optB88-vdW//rev-vdW-DF2 gives the reaction Al(C2H5)2(Cp)* → Al(C2H5)2* + (Cp)* on Al-terminated NiAl(100) (remark: this method puts whole depositions too far uphill; an adsorbate's ring lies on the surface, and has nearly left its metal) a reaction energy relative to isolated adsorbed species, without coadsorbate interactions of -0.52 eV.
GGA-PBEsol gives Ti/wurtzite ZnO(10-10) (single adatom, bare surface) (surface reactions not excluded) (remark: the same calculation in r2SCAN+rVV10 missed its lab check; may include a change of the surface itself; an atom lies within the surface; it reacts with the surface, and a lower structure may well be missing) an atomic binding energy to the surface, referenced to the atom in vacuum (positive if bound) of 8.59 eV.